Calculated properties

| Formula | Case | Method | Ag-S(ligand) coordination bond length [Å] |
|---|---|---|---|
| aqueous species Ag(S2O3)2³⁻ | linear, singlet, ligand bound by 2 S; ligand, in any protonation state: thiosulfate | B3LYP-D4/C-PCM with no outer waters | 2.391 |